Calculations on In on Sn's site beside a vacancy of S in free-standing monolayer 1T-SnS2 with r2SCAN+rVV10 yield a charge state with the lowest formation energy at midgap EF of 1 e.